formula & symmetry & case & theory & result \\
\hline
Re3N & P-6m2 & - & r2SCAN-L & V/N 12.4 A^3/atom \\
Na₂LiTaS₄ & P4̄2m & -1% uniaxial strain along [100] & PET-OMat-S+D3(BJ) (machine-learned potential) & strain energy per atom 0.278 meV per atom; uniaxial normal stress (compression negative) -0.273 GPa \\